Within r²SCAN on PBEsol geometries, randomly placed interstitial N atoms in RuAl in Pm-3m (2.8 per 100 lattice sites) is found to have an approximate Ru share of the projected DOS at the Fermi level of 99 %, an approximate Al share of the projected DOS at the Fermi level of 0.0 % and an approximate N share of the projected DOS at the Fermi level of 1 %.
the gas-phase dissociative ionization e⁻ + 1-C4F8 → CF2CFCF2 + CF3⁺ + 2 e⁻ (parent molecule: octafluoro-1-butene) was studied in PBE0-D3(BJ)//ωB97X-D3(BJ), where its reaction threshold energy from thermochemistry at 0 K equals 12.45 eV.